Computed values

## germanium (Ge), nearest-neighbor Al_Ge–In_Ge pair, total spin moment of 0 μB in the 0 charge state and 1 μB in the -1 charge state
HISS results
remark: the pair isn't bound at some charges; from an extrapolated curve; such barriers missed their lab check, and real ones can be far lower
classical capture barrier from the configuration-coordinate curves (electron capture at charge 0): 0.28 eV
classical capture barrier from the configuration-coordinate curves (hole capture at charge -1): 0.01 eV

## alpha-alumina, nearest-neighbor F_O–V_O pair, spin state with total moment 0 μB for defect charge +3 and 1 μB for defect charge +2, metastable form of the defect at charge +3
DD-r2SCAN results
remark: the pair isn't bound at some charges; such barriers missed their lab check, and real ones can be far lower
classical capture barrier from the configuration-coordinate curves (hole capture at charge +2): 0.98 eV
Marcus capture barrier (hole capture at charge +2): 0.91 eV

## zinc oxide (ZnO), P_O, total spin moment of 1 μB in the 0 charge state and 0 μB in the -1 charge state
HSE06 results
remark: from an extrapolated curve; such barriers missed their lab check, and real ones can be far lower
classical capture barrier from the configuration-coordinate curves (hole capture at charge -1): 0.59 eV

## silicon (Si), nearest-neighbor C_i–F_i pair, total spin moment of 1 μB in the 0 charge state and 0 μB in the -1 charge state
r²SCAN results
remark: from an extrapolated curve; such barriers missed their lab check, and real ones can be far lower
classical capture barrier from the configuration-coordinate curves (hole capture at charge -1): 0.69 eV

## gallium nitride (GaN), nearest-neighbor Zn_Ga–V_Ga pair, spin state with total moment 2 μB for defect charge -2 and 1 μB for defect charge -3, metastable form of the defect at charge -3
HSE06 results
remark: the pair isn't bound at some charges; from an extrapolated curve; such barriers missed their lab check, and real ones can be far lower
classical capture barrier from the configuration-coordinate curves (electron capture at charge -2): 0.05 eV
classical capture barrier from the configuration-coordinate curves (hole capture at charge -3): 1.65 eV

## monoclinic gallium oxide, K_Ga, on Ga bonded to 4 O at 1.84 Å on average, magnetization 4 μB per cell at charge +2 and 3 μB per cell at charge +1, not the lowest-energy form at charge +1
r²SCAN results
remark: the same atoms are lower as another defect; the spin is unsure; one charge would lose its carrier to a band; the host also self-traps holes; from an extrapolated curve; such barriers missed their lab check, and real ones can be far lower
classical capture barrier from the configuration-coordinate curves (hole capture at charge +1): 0.40 eV
Marcus capture barrier (hole capture at charge +1): 0.40 eV

## quartz (silica) [P3221], nearest-neighbor P_Si–P_Si pair, total spin moment of 0 μB in the +2 charge state and 1 μB in the +1 charge state
HSE06 results
remark: one charge is never the lowest (negative U); the pair isn't bound at some charges; one vibration describes it poorly; from an extrapolated curve; such barriers missed their lab check, and real ones can be far lower
classical capture barrier from the configuration-coordinate curves (electron capture at charge +2): 0.02 eV
Marcus capture barrier (electron capture at charge +2): 0.02 eV
Marcus capture barrier (hole capture at charge +1): 0.09 eV

## aluminum nitride (AlN), Re_Al, spin state with total moment 1 μB for defect charge -1 and 0 μB for defect charge -2, metastable form of the defect at charge -1
HSE06 results
remark: such barriers missed their lab check, and real ones can be far lower
classical capture barrier from the configuration-coordinate curves (electron capture at charge -1): 0.01 eV
Marcus capture barrier (electron capture at charge -1): 0.01 eV

## cubic indium oxide, nearest-neighbor H_i–O_i pair, total spin moment of 1 μB in the 0 charge state and 0 μB in the -1 charge state
DD-r2SCAN results
remark: one charge is never the lowest (negative U); the host also self-traps holes; from an extrapolated curve; such barriers missed their lab check, and real ones can be far lower
classical capture barrier from the configuration-coordinate curves (hole capture at charge -1): 0.25 eV

## HZO (HfZrO4) [Pc], S_O, O position, neighbour shell 2 Hf + 1 Zr averaging 2.11 Å, spin moment 1 μB at q = +3, 0 μB at q = +2, metastable at q = +2
HISS results
remark: one charge is never the lowest (negative U); the carrier changes its orbital on the way; from an extrapolated curve; such barriers missed their lab check, and real ones can be far lower
classical capture barrier from the configuration-coordinate curves (electron capture at charge +3): 1.36 eV

## β-silicon nitride, nearest-neighbor O_i–O_i pair, total spin moment of 1 μB in the -1 charge state and 0 μB in the -2 charge state
HSE06 results
remark: from an extrapolated curve; such barriers missed their lab check, and real ones can be far lower
classical capture barrier from the configuration-coordinate curves (hole capture at charge -2): 0.27 eV

## monoclinic HfO2 [P21/c], C on O's site next to Si on Hf's site, on the O site with 4 Hf neighbours at a mean 2.20 Å, net spin 1 μB at charge +1 and 0 μB at charge 0
r²SCAN results
remark: it has rearranged away from the named sites; one charge is never the lowest (negative U); such barriers missed their lab check, and real ones can be far lower
classical capture barrier from the configuration-coordinate curves (electron capture at charge +1): 0.13 eV
Marcus capture barrier (electron capture at charge +1): 0.09 eV

## hexagonal germanium dioxide, Hf_Ge, total spin moment of 1 μB in the +1 charge state and 0 μB in the 0 charge state
HSE06 results
remark: from an extrapolated curve; such barriers missed their lab check, and real ones can be far lower
classical capture barrier from the configuration-coordinate curves (hole capture at charge 0): 0.17 eV
Marcus capture barrier (hole capture at charge 0): 0.19 eV

## cubic yttrium oxide, V_Y, Y site with O coordination number 6 and average bond distance 2.28 Å, supercell moment 1 μB for charge 0, 0 μB for charge -1
DD-r2SCAN results
remark: one charge is never the lowest (negative U); such barriers missed their lab check, and real ones can be far lower
classical capture barrier from the configuration-coordinate curves (electron capture at charge 0): 1.03 eV
Marcus capture barrier (electron capture at charge 0): 0.91 eV

## zinc-blende CdTe [F-43m], F on Te's site, net spin 1 μB at charge 0 and 0 μB at charge -1
r²SCAN results
remark: one charge is never the lowest (negative U); it has rearranged away from the named sites; one vibration describes it poorly; such barriers missed their lab check, and real ones can be far lower
classical capture barrier from the configuration-coordinate curves (electron capture at charge 0): 0.01 eV
Marcus capture barrier (electron capture at charge 0): 0.00 eV
Marcus capture barrier (hole capture at charge -1): 0.01 eV

## cubic diamond (carbon), nearest-neighbor S_C–V_C pair, total spin moment of 1 μB in the -1 charge state and 0 μB in the -2 charge state
r²SCAN results
remark: such barriers missed their lab check, and real ones can be far lower
classical capture barrier from the configuration-coordinate curves (electron capture at charge -1): 0.06 eV
Marcus capture barrier (electron capture at charge -1): 0.06 eV

## 4H-silicon carbide, nearest-neighbor Ge_Si–Mg_Si pair, at the h site of Si and the k site of Si, spin moment 2 μB in charge state 0 and 1 μB in charge state -1
HSE06 results
remark: the pair isn't bound at some charges; the carrier changes its orbital on the way; from an extrapolated curve; such barriers missed their lab check, and real ones can be far lower
classical capture barrier from the configuration-coordinate curves (hole capture at charge -1): 0.14 eV

## monoclinic IGZO (InGaZnO4) [P2/m], nearest-neighbor Hf_In–V_Ga pair, ordered-cation cell, In site, coordination number 6 (O), d_avg = 2.19 Å, M = 1 μB (q = +1), M = 2 μB (q = 0), metastable at q = +1
DD-r2SCAN results
remark: may be a broken-symmetry spin state; one charge is never the lowest (negative U); the carrier changes its orbital on the way; from an extrapolated curve; such barriers missed their lab check, and real ones can be far lower
classical capture barrier from the configuration-coordinate curves (hole capture at charge 0): 0.00 eV

## zinc selenide (ZnSe), Sn_Zn, total spin moment of 0 μB in the +2 charge state and 1 μB in the +1 charge state
r²SCAN results
remark: from an extrapolated curve; such barriers missed their lab check, and real ones can be far lower
classical capture barrier from the configuration-coordinate curves (electron capture at charge +2): 0.20 eV

## rutile tin dioxide [P42/mnm], Au_Sn, total spin moment of 1 μB in the 0 charge state and 2 μB in the -1 charge state
HSE06 results
remark: the spin is unsure; from an extrapolated curve; such barriers missed their lab check, and real ones can be far lower
classical capture barrier from the configuration-coordinate curves (hole capture at charge -1): 0.76 eV

## m-zirconia, C_O, on O bonded to 3 Zr at 2.09 Å on average, magnetization 1 μB per cell at charge +5 and 0 μB per cell at charge +4, not the lowest-energy form at charge +4
r²SCAN results
remark: it has rearranged away from the named sites; one charge is never the lowest (negative U); the host also self-traps holes; such barriers missed their lab check, and real ones can be far lower
classical capture barrier from the configuration-coordinate curves (hole capture at charge +4): 0.01 eV
Marcus capture barrier (hole capture at charge +4): 0.02 eV

## h-boron nitride, Al_B, total spin moment of 0 μB in the 0 charge state and 1 μB in the -1 charge state
HISS results
remark: one charge is never the lowest (negative U); one vibration describes it poorly; from an extrapolated curve; such barriers missed their lab check, and real ones can be far lower
classical capture barrier from the configuration-coordinate curves (electron capture at charge 0): 0.27 eV
Marcus capture barrier (electron capture at charge 0): 0.24 eV
Marcus capture barrier (hole capture at charge -1): 2.47 eV

## cubic BAs [F-43m], interstitial H, net spin 0 μB at charge +1 and 1 μB at charge 0
HISS results
remark: from an extrapolated curve; such barriers missed their lab check, and real ones can be far lower
classical capture barrier from the configuration-coordinate curves (electron capture at charge +1): 0.63 eV

## rutile (titanium dioxide), Al_Ti, total spin moment of 1 μB in the 0 charge state and 0 μB in the -1 charge state
HISS results
remark: depends on the cell's size; such barriers missed their lab check, and real ones can be far lower
classical capture barrier from the configuration-coordinate curves (electron capture at charge 0): 0.60 eV